When the reaction MoOCl4 → MoOCl3* + Cl* at a full inhibitor layer of acetylacetone (enol) (bound by Hacac → C5H7O2* + ½ H2; 2.7 per nm²), less one molecule per cell, on bare W(110) (1.48 nm² cell) is calculated with rev-vdW-DF2//r2SCAN+rVV10 (remark: not checked against measurements; other bonds change too), the ΔE<sub>rxn</sub> (separated reactants → adsorbed products) is -5.59 eV. When the gas-phase dissociative electron attachment e⁻ + Si(CH2Ph)F3 → Si(CH2Ph)F2⁻ + F is calculated with r2SCAN-D4//ωB97X-D3(BJ) (remark: not checked against measurements), the thermochemical threshold at 0 K is 5.07 eV. We ran PBEsol on Hf<sub>0.5</sub>Zr<sub>0.5</sub>O<sub>2</sub> with the monoclinic P21/c crystal structure (in-plane cell vectors of the polar phase's (011) plane scaled by -3% biaxial strain, own orientation of lowest energy, one special quasi-random Hf<sub>16</sub>Zr<sub>16</sub>O<sub>64</sub> cell) (remark: not checked against measurements) and found that its shortest edge length of the pseudo-cubic unit cell is 5.085 Å, its median of the three pseudocubic lattice parameters is 5.152 Å and its longest cell edge in the pseudocubic setting is 5.379 Å. We ran rev-vdW-DF2 on r2SCAN+rVV10 geometries on Cu single atom on defective free-standing 1H-WSe<sub>2</sub> monolayer with a seven-atom vacancy (1 W + its 6 Se neighbours) (remark: the same calculation in r2SCAN+rVV10 missed its lab check; the empty opening is metastable) and found that its maximum binding energy over all sites, relative to the free atom (positive = bound) is 4.16 eV and its lowest-energy-site energy with respect to an adatom on the pristine monolayer is -3.17 eV. When Sc-doped m-HfO<sub>2</sub> (P21/c), 6.25 cat% Sc, with 1.56% compensating O vacancies (no applied stress, one SQS realization with cell contents Hf<sub>30</sub>Sc<sub>2</sub>O<sub>63</sub>) is calculated with HSE06 on r2SCAN+rVV10 geometries (remark: not checked against measurements), the calculated bandgap (counting any defect levels) is 5.21 eV. We ran PBE0-D3(BJ) on gaseous Al(OSiMe3)3 and found that its permanent electric dipole moment is 1.07 D, its highest occupied molecular orbital (HOMO) energy is -7.85 eV, its calculated H-L gap is 7.20 eV, its zero point energy is 912.3 kJ mol⁻¹, its standard molar entropy at 298 K is 756 J/(mol K) and its strongest infrared absorption peak, harmonic wavenumber is 1074 cm⁻¹. When HCl adsorbed on OH-terminated Si(111), with one OH on each top Si atom (non-dissociative adsorption, θ = 0.87 nm⁻²) is calculated with RPA@PBEsol//r2SCAN+rVV10 (remark: not checked against measurements; partly dissociated, with a bond stretched by over 18%; an idealized termination), the adsorption energy E<sub>ads</sub> (negative = exothermic) is -0.23 eV. We ran LAK on r2SCAN geometries on a Ga atom (bonded to 5 O; 3.50 Å from the defect) at interstitial H (charge -1; as H on metal; nearest metals Zn at 1.8 Å, In at 1.8 Å, Zn at 3.0 Å, Ga at 3.0 Å and In at 3.0 Å) in amorphous phase of In-Ga-Zn-O with 2:1:2 cation stoichiometry (remark: such values missed their lab check; a learned potential made the glass; usually not the lowest form at this charge; includes a lasting rearrangement of the glass) and found that its ⁷¹Ga C_Q is 10.7 MHz. We ran DD-PBE0 on one Cl atom replacing one O atom in amorphous In-Ga-Zn oxide (In:Ga:Zn atomic ratio 10:1:1) (for E<sub>F</sub> at the conduction band minimum and ½Cl<sub>2</sub> and ½O<sub>2</sub> reservoirs, at the oxygen site formerly bound to gallium at 1.86 and 1.87 Å and zinc at 1.97 Å) (remark: a learned potential made the glass; not checked against measurements; one site in one model; includes a lasting rearrangement of the glass) and found that its E^f (q = +1) is 1.23 eV. When an O atom (bonded to 2 Ga and 1 Zn; 2.98 Å from the defect) at an O vacancy (charge 0; the missing O was bonded to 1 Ga and 3 Zn; nearest metals Zn at 1.5 Å, Ga at 1.5 Å, Zn at 2.0 Å, Zn at 2.3 Å and Zn at 3.4 Å) in amorphous phase of In-Ga-Zn-O with 1:3:6 cation stoichiometry is calculated with r2SCAN (remark: not checked against measurements; a learned potential made the glass; with the core hole its sign may differ), the initial-state ΔBE(O 1s) vs. the O mean in the defect-free film is 0.14 eV and the change in the atom's initial-state O 1s binding energy on introducing the defect is -0.15 eV. When the gas-phase reaction Al(C2H5)2Cp → Al(C2H5)(CH2)Cp + CH3 is calculated with ωB97M(2)//PBE0-D3(BJ) (remark: not checked against measurements), the molar enthalpy of reaction at 298 K is 350.8 kJ mol⁻¹. We ran r2SCAN on HSE06 geometries on a N–N defect pair (NO–NO) in monoclinic HfO<sub>2</sub> (space group P2<sub>1</sub>/c) (charge +2, spin 1, on the O site with 3 Hf at a mean 2.08 Å and the O site with 3 Hf at a mean 2.08 Å, about C1 symmetry, nucleus: Hf with 6 O at 2.06 to 2.22 Å and 1 N at 2.26 Å, 2.26 Å from the atom with the most spin) (remark: the isotropic part lacks core polarization) and found that its A<sub>iso</sub>(¹⁷⁷Hf) is 29.5 MHz and its b(¹⁷⁷Hf) in A∥ = a + 2b is 3.48 MHz. We ran LAK with a full core hole on r2SCAN geometries on an O atom (neighbours Ga at 1.85 Å (which has 4 O), Ga at 1.90 Å (4 O), In at 2.16 Å (6 O)) in InGaZnO<sub>4</sub> (amorphous, low density, 5.53 g/cm³) (quenched, defect-free, sample ID 2, 1 eV broadening applied, energy calibrant: measured ZnO peak) (remark: not checked against measurements; a learned potential made the glass) and found that its O K-edge absorption cross section at the 1st of 2 peaks is 1.40 Mb and its O K-edge XAS peak cross-section (peak 2 of 2) is 0.41 Mb. We ran r2SCAN+rVV10//rev-vdW-DF2 on *CHNH<sub>2</sub> → *NH<sub>2</sub> + *CH on the Si-terminated (111) facet of CoSi<sub>2</sub> (remark: not checked against measurements) and found that its ΔE of reaction with adsorbates at infinite separation is -0.42 eV. We ran r2SCAN+rVV10//rev-vdW-DF2 on the surface reaction CCHCHCHCC_ads → CHCHCHC_ads + C2_ads on tetragonal WSi<sub>2</sub>(112), Si termination (remark: not checked against measurements) and found that its ΔE of reaction with adsorbates at infinite separation is 0.79 eV. We ran optB88-vdW//rev-vdW-DF2 on *RhH(PF<sub>3</sub>)<sub>2</sub> → *Rh(PF<sub>3</sub>)<sub>2</sub> + *H over Rh(111) (remark: this method puts whole depositions too far uphill; a bond is so stretched that an adsorbate may be little more than its pieces; a ligand is bound by another atom than usual) and found that its ΔE of reaction with adsorbates at infinite separation is 0.06 eV. We ran PBEsol on cation-deficient wurtzite GaN with 6.25% of cation sites vacant to compensate Hf on 18.8% of cation sites (zero stress, one Ga<sub>36</sub>Hf<sub>9</sub>N<sub>48</sub> special quasirandom structure (SQS), single-domain) (remark: not checked against measurements) and found that its elastic stiffness constant C<sub>11</sub> is 266 GPa, its elastic stiffness constant C<sub>12</sub> is 120 GPa, its elastic stiffness constant C<sub>13</sub> is 102 GPa, its elastic stiffness constant C<sub>33</sub> is 204 GPa and its elastic stiffness constant C<sub>44</sub> is 70 GPa. We ran RPBE on a single Mn adatom on the Ni(111) surface (remark: the same calculation in r2SCAN+rVV10 missed its lab check on metal adatoms) and found that its energy of adsorption from the free atom (negative for stable adsorption) is -2.904 eV. We ran a collision-limit estimate on r2SCAN-D4//PBE0-D3(BJ) on the gas-phase reaction SnH3 → SnH2 + H (remark: not checked against measurements) and found that its log₁₀ of the upper-bound high-pressure-limit rate coefficient in s⁻¹ at 200 °C is -7.8, its log₁₀ of the upper-bound high-pressure-limit rate coefficient in s⁻¹ at 300 °C is -3.7 and its log₁₀ of the upper-bound high-pressure-limit rate coefficient in s⁻¹ at 400 °C is -0.7. When the BF<sub>3</sub>/monoclinic ZrO<sub>2</sub>(-111) adsorption system, bare surface (non-dissociative adsorption, θ = 0.75 nm⁻²) is calculated with RPBE-D3//r2SCAN+rVV10 (remark: not checked against measurements), the adsorption energy E<sub>ads</sub> (negative = exothermic) is -1.70 eV. We ran r2SCAN+rVV10 on the SiI<sub>4</sub> adsorption complex on clean Cu(111) (coverage 1.14 per nm², reacted: split into SiI (on Cu) and 3 × I (on Cu), 3 I-Si bonds opened) and found that its nonlocal dispersion contribution to the adsorption energy is -0.98 eV. When gas-phase dissociative attachment (e + SbH<sub>2</sub>(SH) → SH⁻ + SbH<sub>2</sub>) is calculated with ωB97M-V//ωB97X-D3(BJ) (remark: not checked against measurements), the thermochemical threshold at 0 K is 0.22 eV. When H at the Σ7 (0001) twist grain boundary in hcp Ru (one segregated atom for every 1.33 nm² of boundary) is calculated with PBEsol (remark: only its sign in r2SCAN was checked against measurements), the Rice-Wang strengthening energy per solute atom (positive = strengthening, negative = embrittling), solute in its most stable site on either fracture surface is -0.68 eV. We ran r2SCAN ΔSCF on r2SCAN+rVV10 geometries on a C atom (in C11H24N3Zr; bonded to 3 H and N; C-N 1.47 Å; one of 4 alike) of reacted ZrCp(NMe2)3 (turned into C11H24N3Zr (with H from the slab, on O)) on a-SiO<sub>2</sub> functionalized with OH at 4.1 groups/nm² (0.69 nm⁻² coverage) (remark: its lab check passed, but had no case like this; one small patch, and a learned potential made the glass; the surface is metastable, as it has a lower form; other products may be lower) and found that its C 1s XPS binding energy referred to the vacuum level of the surface before adsorption and calibrated to a single measured peak is 290.77 eV.